Formula; Symmetry; Case; Functional; Work function [eV]
Zr₂CuZn₆; No. 164; (0001) face, 11.0 Å thick layer; PBEsol; 4.53